Calculated properties

PBEsol ΔSCF on r2SCAN geometries gives C on Si's site next to interstitial Na in alpha-quartz SiO2 in P3221 (charge +1, atom: C with 4 O at 1.36 to 1.43 Å, part of the defect) (remark: such values missed their lab check) a C 1s core-level shift with respect to C_Si in the 0 charge state of 1.00 eV.